## ordered Mg<sub>0.25</sub>Cd<sub>0.25</sub>Zn<sub>0.5</sub>O (space group Amm2, No. 38), (0 1 0)-oriented surface, 4.0 Å film
PBE+D4 results
remark: doubtful: it includes the strain energy of another functional's geometry
specific surface energy: 2.60 J m⁻²

## ordered YSc<sub>0.5</sub>In<sub>1.5</sub>N<sub>3</sub> (space group Pm, No. 6)
PBE results
hole effective mass (harmonic mean over directions): 0.681 mₑ
enthalpy of mixing ΔH<sub>mix</sub> from the Cmcm end members YSc<sub>2</sub>N<sub>3</sub> and YIn<sub>2</sub>N<sub>3</sub>: 14.45 meV atom⁻¹

## ordered SrTe<sub>0.5</sub>Se<sub>0.5</sub> (space group P4/mmm, No. 123)
PBEsol results
average electronic part of the relative permittivity: 5.862
orientationally averaged refractive index in the long-wavelength limit: 2.421

## BiCuAu (space group P4/nmm, No. 129), (1 0 0)-oriented surface, 10.5 Å film
PBE results
remark: doubtful: it includes the strain energy of another functional's geometry
specific surface energy: 0.56 J m⁻²

## B2 RuTi (space group Pm-3m, No. 221), Ti<sub>Ru</sub>[0] defect, 32-atom cell, Ru-rich
PBE results
energy of formation: 3.34 eV

## α-BiB3O6 (space group C2), neutral O vacancy (site 2 of 3), 30-atom cell, from the pure elements
SevenNet-l3i5 (machine-learned potential) results
energy of formation: 4.60 eV

## ordered W<sub>0.75</sub>Mo<sub>0.25</sub> (space group Immm, No. 71), (0 1 0)-oriented surface, 8.9 Å film
PBEsol results
specific surface energy: 3.48 J m⁻²

## cubic barium chloride (space group Fm-3m, No. 225), (1 1 0)-oriented surface, 15.5 Å film
PBEsol results
VBM depth below vacuum: 6.18 eV

## NbScS<sub>2</sub>Se<sub>2</sub> (space group P3m1, No. 156), S<sub>Se</sub>[0] defect (next to 3 Sc), 24-atom cell, from the pure elements
PBE+D3(BJ) results
energy of formation: -0.13 eV

## SnInNb<sub>6</sub> (space group Pm-3, No. 200), Sb<sub>Sn</sub> defect, 1 in 4
PBE results
remark: doubtful: the average over energy may be far from the value at the Fermi level itself, and can even change the other way
electronic density of states near the Fermi level (within about 0.4 eV): 1.173 states/eV per atom

## B1 lithium chloride, (1 1 0)-oriented surface, 7.2 Å film
r2SCAN results
remark: doubtful
⟨d<sub>NN</sub>⟩: 2.369 Å
minimum interatomic distance: 2.342 Å

## rock-salt TiN (space group Fm-3m), (001) surface, 6.4 Å film
PBEsol results
workfunction: 2.99 eV
experiment: TiN (Fm-3m): work function = 4.6 eV

## GaMg<sub>2</sub>Be<sub>9</sub> (space group P-62m, No. 189)
r2SCAN results
remark: doubtful: the cell and its end members may not have kept one structure
enthalpy of mixing ΔH<sub>mix</sub> from the P-6m2 end members Be<sub>3</sub>Mg and Be<sub>3</sub>Ga: -68.00 meV atom⁻¹

## Sn<sub>6</sub>CuAu<sub>5</sub> (space group P-3m1, No. 164), (10-10)-oriented surface, 11.2 Å film
PBEsol results
⟨d<sub>NN</sub>⟩: 2.719 Å
extent of the slab's atomic coordinates along the surface normal: 9.607 Å
minimum interatomic distance: 2.558 Å

## In3GaSe4 (space group Cm)
PBE+D3(BJ) results
average interlayer spacing: 8.207 Å

## cesium nickel trichloride (space group P6<sub>3</sub>/mmc, No. 194), (11-20)-oriented surface, 7.1 Å film
PBEsol results
⟨d<sub>NN</sub>⟩: 2.554 Å
extent of the slab's atomic coordinates along the surface normal: 6.423 Å
minimum interatomic distance: 2.307 Å